Calculated properties

Task: estimate the GGA-PBE result for MgCd2ZnTe4 (I-4).
Answer: lowest optical phonon at the zone centre (negative if imaginary) 41.07 cm⁻¹

Q: What does GGA-PBEsol give for wurtzite AlSb (P63mc)?
A: The lowest optical phonon at the zone centre (negative if imaginary) is 44.36 cm⁻¹.